DFT results

In the lab, unstrained Cu2S (chalcocite, P21/c) shows a hole mass of 1.5 m_e (approximate). According to DFT-r2SCAN, tetragonal Cu2S (-1% [110] uniaxial strain) (remark: doubtful) has a harmonic average of the effective mass of holes over crystal directions of 1.011 m_e. At the SCAN level, Cd2Sc2InGaO8 (space group C2/m) (under biaxial strain of -3% in the (010) plane, other dimensions fixed) shows a harmonic average of the effective mass of holes over crystal directions of 1.458 m_e. According to DFT-r2SCAN, Ba2SrTi3O9 (space group Cmmm) (at 16 GPa) (remark: doubtful) has a harmonic average of the effective mass of holes over crystal directions of 1.123 m_e. According to DFT (LDA), InGa2AlO6 (space group Cm) (+2% uniaxial strain along [010]) (remark: doubtful) has a harmonic average of the effective mass of holes over crystal directions of 2.992 m_e. According to DFT-PBEsol, ZnSiO3 (space group C2/m) (under uniaxial strain of -2.25% in the [010] direction, other dimensions fixed) (remark: doubtful) has a harmonic average of the effective mass of holes over crystal directions of 1.221 m_e. At the DFT-PBEsol level, CdHgZn3Te5 (space group Cm) (+1% [001] uniaxial strain) shows a harmonic average of the effective mass of holes over crystal directions of 0.121 m_e, a strain-induced change in total energy of 0.305 meV/atom and an axial stress under uniaxial loading (tensile positive) of 0.344 GPa. At the DFT-PBE level, cubic K2PtBr6 (space group Fm-3m) (+3.6% shear strain between [110] and [001]) (remark: doubtful) shows a harmonic average of the effective mass of holes over crystal directions of 1.225 m_e. According to vdW-DF-cx, Sc2AlN3 (space group I-4m2) has a harmonic average of the effective mass of holes over crystal directions of 4.553 m_e, a Hill-averaged shear modulus G_H of 52.66 GPa, a Hill-averaged Young's modulus of 142.3 GPa, a C11 of 264.9 GPa and a C12 of 71.45 GPa. At the PBE+D3(BJ) level, AlB7N8 (space group Cmm2) (-0.5% uniaxial strain along [100]) shows a harmonic average of the effective mass of holes over crystal directions of 1.293 m_e, a strain-induced change in total energy of 0.542 meV/atom and an axial stress under uniaxial loading (tensile positive) of -3.489 GPa. According to DFT-PBEsol, SnSiO4 (space group Cmmm) has a harmonic average of the effective mass of holes over crystal directions of 1.364 m_e. At the DFT-PBEsol level, Li2TaNbO6 (space group C2/m) (+2.4% [100] uniaxial strain) (remark: doubtful) shows a harmonic average of the effective mass of holes over crystal directions of 1.557 m_e. At the DFT-r2SCAN level, AuLiTe4 (space group P2/c) shows a harmonic average of the effective mass of holes over crystal directions of 0.418 m_e. According to AM05, CsLiCrO4 (space group F-43m) ((111) plane strained biaxially by +3%) (remark: doubtful) has a harmonic average of the effective mass of holes over crystal directions of 2.756 m_e. At the GLLB-SC level, Hf3ZrO8 (space group P-42m) (-3% [001] uniaxial strain) (remark: doubtful) shows a harmonic average of the effective mass of holes over crystal directions of 2.008 m_e. According to DFT-PBEsol, Na3Cr3GeO8 (space group P2/m) (-2% [010] uniaxial strain) has a harmonic average of the effective mass of holes over crystal directions of 3.226 m_e, a maximum local spin moment of 2.719 μB, a strain-induced change in total energy of 3.999 meV/atom and an axial stress under uniaxial loading (tensile positive) of -5.799 GPa. According to DFT-PBE, GaYN2 (space group P3m1) (remark: doubtful) has a harmonic average of the effective mass of holes over crystal directions of 1.701 m_e.